Simulation summary

With r²SCAN+rVV10, we obtain for a surface Ga atom (bonded to 3 N, and to W of the adsorbate; 0.1 Å above the adsorbate-free surface's top heavy atom) beside reacted W(CO)6 (split into C6O5W (on Ga and N) and O (on Ga)) on clean GaN(10-10) surface (adsorbate coverage of 1.01 per nm²) (remark: other products may be lower) a shortest Ga–N bond length of 1.93 Å, a longest Ga-N bond distance of 1.99 Å and an interatomic distance of the Ga-W bond (substrate to adsorbate) of 2.90 Å.